Compound, Symmetry, Theory, Result
Sr2Au4ZnSi3, P-4m2, DFT-r2SCAN, average net Bader charge per Sr atom 1.42 e; average net Bader charge per Au atom -1.06 e; average net Bader charge per Zn atom 0.38 e; average net Bader charge per Si atom 0.33 e
copper platinum selenide (Cu3Pt3Se8), "R-3m, rhombohedral", DFT-r2SCAN, average net Bader charge per Cu atom 0.45 e; average net Bader charge per Pt atom 0.20 e; average net Bader charge per Se atom -0.25 e